PBEsol gives SnH (P42/mmc) a lowest optical phonon at the zone centre (negative if imaginary) of -415.3 cm⁻¹.

r2SCAN predicts that hexagonal close-packed iridium ((0001) in-plane biaxial strain of -2%) (remark: without LO-TO splitting) has a top optical phonon of 194 cm⁻¹.

PBEsol predicts that hcp scandium (No. 194) has a density of 3.156 g/cm³, a mean distance to the nearest neighbour of 3.169 Å, a lattice constant a of 3.278 Å, a lattice constant c of 5.084 Å and a mean distance from the Sc site to its 12 nearest neighbours of 3.223 Å. In the lab, it shows a density of 2.99 g/cm³ (α, 293 K) and a = 3.309, c = 5.268 Å (hexagonal close packed, 298 K, average of several determinations).

PBE predicts that HfSi₂O₆ (No. 21) has a volume of 17 Å³ per atom.

SCAN gives ErGa₂ (No. 191) ((10-10) in-plane biaxial strain of -1%) a theoretical band gap of 0.0 eV.

LDA predicts that Ti₃ZrSe₆Te₂ (No. 6) has a density of states within about 0.4 eV of the Fermi level of 0.362 states/eV per atom.

AM05 predicts that In₃GaAlP₅ (No. 44) (strained +5.4% in shear between [100] and [010]) has a mean electron mass of 0.11 electron masses.

PET-OMat-S (machine-learned potential) gives Fe₂CoNiB₄ (No. 6) ((001) in-plane biaxial strain of -2%) a volume of 8 Å³ per atom.